compound & system & functional & remark & result \\
\hline
clean (11-20) surface of AlN & neutral Ge atom on Al's site, 1.07 nm² cell & HSE06-D3(BJ)//r2SCAN+rVV10 & r2SCAN+rVV10 missed its lab check; the reference has a trapped carrier, so it depends on that one's depth & segregation energy from the fifth atomic layer to the top atomic layer (negative if favourable) -2.31 eV; segregation energy from the fifth atomic layer to the second atomic layer (negative if favourable) -0.73 eV; segregation energy from the fifth atomic layer to the third atomic layer (negative if favourable) -0.51 eV; segregation energy from the fifth atomic layer to the fourth atomic layer (negative if favourable) -0.21 eV \\
clean (11-20) surface of AlN & neutral In atom on Al's site, 1.07 nm² cell & RPBE//r2SCAN+rVV10 & r2SCAN+rVV10 missed its lab check & segregation energy from the fifth atomic layer to the top atomic layer (negative if favourable) -0.93 eV; segregation energy from the fifth atomic layer to the second atomic layer (negative if favourable) -0.10 eV; segregation energy from the fifth atomic layer to the third atomic layer (negative if favourable) -0.10 eV; segregation energy from the fifth atomic layer to the fourth atomic layer (negative if favourable) 0.02 eV \\
H-covered 4H-SiC(11-20) & neutral Sn atom on Si's site, 1.07 nm² cell & HSE06-D3(BJ)//r2SCAN+rVV10 & r2SCAN+rVV10 missed its lab check & segregation energy from the fifth atomic layer to the top atomic layer (negative if favourable) -0.70 eV; segregation energy from the fifth atomic layer to the second atomic layer (negative if favourable) -0.19 eV; segregation energy from the fifth atomic layer to the third atomic layer (negative if favourable) -0.05 eV; segregation energy from the fifth atomic layer to the fourth atomic layer (negative if favourable) -0.01 eV \\
(111)A-oriented GaAs with a clean 2×2 surface & neutral Si atom on Ga's site, 1.66 nm² cell & RPBE//r2SCAN+rVV10 & r2SCAN+rVV10 missed its lab check & segregation energy from the fifth atomic layer to the top atomic layer (negative if favourable) -0.24 eV; segregation energy from the fifth atomic layer to the third atomic layer (negative if favourable) -0.18 eV \\